First-principles data

V2Se3SH2 [Pm] was studied in optB88-vdW, where its energy of mixing from VSe2H and VS2H in the R3m structure equals 1.621 meV/atom.